Compound  Case  Functional  Remark  N_contacts/A for Al(film)–Zr(electrode) [per nm²]  d_min(Al_film–Zr_electrode) [Å]  Average Al(film)–Zr(electrode) contact distance [Å]
wurtzite-type Al0.67Sc0.33N(0001) capacitor with Zr-terminated ZrN(111) electrodes at zero bias  monodomain film with 8 cation planes and abrupt contacts, minority cation ordered in zigzag chains, mismatch taken up by straining the rocksalt ZrN, contact at the tail end of P  r²SCAN+rVV10  not checked against measurements  21.7  3.26  3.28